Calculated properties

r2SCAN+U run on hexagonal YFeO3 (space group No. 194) finished: shear modulus G = 73.4 GPa, Young modulus = 193 GPa, transverse contraction ratio = 0.32, mass per unit volume = 5.07 g/cc, hydrostatic bulk modulus = 175 GPa, elastic anisotropy (universal index) = 0.35 [experiment: YFeO3 (perovskite, Pnma): density 5.667 g/cm³ (from unit-cell volume)]
DFT-r2SCAN run on Na8SnSi6O18 (space group No. 166) finished: shear modulus G = 58.5 GPa, Young modulus = 150 GPa, transverse contraction ratio = 0.28, mass per unit volume = 3.18 g/cc, hydrostatic bulk modulus = 113 GPa, elastic anisotropy (universal index) = 0.10
DFT-r2SCAN run on CdZnS2 (space group Cm) finished: shear modulus G = 24.5 GPa, Young modulus = 65.7 GPa, transverse contraction ratio = 0.34, mass per unit volume = 4.51 g/cc, hydrostatic bulk modulus = 68.5 GPa, elastic anisotropy (universal index) = 1.0
DFT-r2SCAN run on Ca2FeN2 (space group No. 12) finished: shear modulus G = 45.2 GPa, Young modulus = 114 GPa, transverse contraction ratio = 0.26, mass per unit volume = 3.49 g/cc, hydrostatic bulk modulus = 77.1 GPa, elastic anisotropy (universal index) = 0.74